Task: estimate the harmonic transition-state theory on r2SCAN+rVV10//rev-vdW-DF2 result for the surface reaction CH3OH_ads → CH3O_ads + H_ads on Mo(110) with 6.2 × 10¹⁴ cm⁻² of preadsorbed Br (A = 1.12 nm²) (remark: the same calculation in rev-vdW-DF2 missed its lab check on clean surfaces' barriers).
Answer: base-10 logarithm of the forward reaction rate constant in s⁻¹ at 200 °C 10.2, base-10 logarithm of the forward reaction rate constant in s⁻¹ at 300 °C 10.8, base-10 logarithm of the forward reaction rate constant in s⁻¹ at 400 °C 11.2 and lg(k_rev/s⁻¹) at 300 °C, site-normalised, unit coverages -2.3

Q: What does harmonic transition-state theory on RPBE//rev-vdW-DF2 give for the reaction Ru(cymene)(chd)* → Ru(cyclo[C(C(CH3)2)CHCHC(CH3)CHCH])(chd)* + H* on Ru(0001) (chd: 1,3-cyclohexadiene, cymene: p-cymene) (remark: the reactant is unbound in this method, so this means little)?
A: The base-10 logarithm of the forward reaction rate constant in s⁻¹ at 200 °C is 9.4, the base-10 logarithm of the forward reaction rate constant in s⁻¹ at 300 °C is 10.0 and the base-10 logarithm of the forward reaction rate constant in s⁻¹ at 400 °C is 10.5.

Q: What does harmonic transition-state theory on r2SCAN+rVV10//rev-vdW-DF2 give for bond cleavage in Mo(NH2)I3* yielding Mo(NH)I3* and H* on the Mo/N-terminated (001) facet of β-phase Mo2N (remark: the same calculation in rev-vdW-DF2 missed its lab check on barriers; the program warned about an electronic state; close to its periodic image, so may depend on the cell's size; may include the slab's own magnetism)?
A: The base-10 logarithm of the forward reaction rate constant in s⁻¹ at 200 °C is 0.0, the base-10 logarithm of the forward reaction rate constant in s⁻¹ at 300 °C is 2.4 and the base-10 logarithm of the forward reaction rate constant in s⁻¹ at 400 °C is 4.1.

Task: estimate the harmonic transition-state theory on rev-vdW-DF2 result for the rearrangement of adsorbed Ta(NH2)F5 to adsorbed Ta(HF)(NH)F4 on the N-terminated (10-11) surface of ε-TaN (remark: this method missed its lab check on barriers; a bond is so stretched that an adsorbate may be little more than its pieces; the barrier may be far too high, as the path may not begin at the reactant's lowest pose; only an estimate, as no saddle converged).
Answer: base-10 logarithm of the forward reaction rate constant in s⁻¹ at 200 °C 1.1, base-10 logarithm of the forward reaction rate constant in s⁻¹ at 300 °C 3.2, base-10 logarithm of the forward reaction rate constant in s⁻¹ at 400 °C 4.6 and log10(k_rev/s⁻¹) at 300 °C 6.4

Task: estimate the harmonic transition-state theory on rev-vdW-DF2 result for the reaction AlH3(N(CH3)3)* → AlH3* + N(CH3)3* on Al-terminated θ-CuAl2(001) (remark: this method missed its lab check on barriers).
Answer: base-10 logarithm of the forward reaction rate constant in s⁻¹ at 200 °C 5.8, base-10 logarithm of the forward reaction rate constant in s⁻¹ at 300 °C 7.2, base-10 logarithm of the forward reaction rate constant in s⁻¹ at 400 °C 8.1, lg(k_rev/s⁻¹) at 300 °C, site-normalised, unit coverages 8.7 and log10 of the reactive sticking probability at 300 °C 0.0

Task: estimate the harmonic transition-state theory on RPBE//rev-vdW-DF2 result for the reaction of adsorbed cyclo[C(CCH)CCHCHCH] with adsorbed O to adsorbed cyclo[C(CCH)CCCHCH] and OH on Ir(211) (remark: the barrier may be too low, as DFT didn't follow the whole path).
Answer: log10 of the forward rate constant in site⁻¹ s⁻¹ at 200 °C and unit coverages -8.3, log10 of the forward rate constant in site⁻¹ s⁻¹ at 300 °C and unit coverages -4.6, log10 of the forward rate constant in site⁻¹ s⁻¹ at 400 °C and unit coverages -2.0 and lg(k_rev/s⁻¹) at 300 °C, site-normalised, unit coverages -3.8

Task: estimate the harmonic transition-state theory on optB88-vdW//rev-vdW-DF2 result for the surface reaction cyclo[CCCH2CHCHCHCHCH](ads) → cyclo[CCCHCHCHCHCHCH](ads) + H(ads) on IrSi(011) (Si termination, b < a < c setting) (remark: the same calculation in rev-vdW-DF2 missed its lab check on barriers; the barrier may be far too high, as the path may not begin at the reactant's lowest pose).
Answer: base-10 logarithm of the forward reaction rate constant in s⁻¹ at 200 °C -1.9, base-10 logarithm of the forward reaction rate constant in s⁻¹ at 300 °C 0.9, base-10 logarithm of the forward reaction rate constant in s⁻¹ at 400 °C 2.8 and lg(k_rev/s⁻¹) at 300 °C, site-normalised, unit coverages 6.4

Q: What does harmonic transition-state theory on optB88-vdW//rev-vdW-DF2 give for the reaction cyclo[CH(CH3)CH2CH2CH2CH2]* → cyclo[C(CH3)CH2CH2CH2CH2]* + H* on Si-terminated PtSi(011) (axes b < a < c) (remark: the same calculation in rev-vdW-DF2 missed its lab check on barriers; further bonds break past the saddle)?
A: The base-10 logarithm of the forward reaction rate constant in s⁻¹ at 200 °C is 2.8, the base-10 logarithm of the forward reaction rate constant in s⁻¹ at 300 °C is 4.4, the base-10 logarithm of the forward reaction rate constant in s⁻¹ at 400 °C is 5.6, the lg(k_rev/s⁻¹) at 300 °C, site-normalised, unit coverages is -3.1 and the log10 of the reactive sticking probability at 300 °C is -6.6.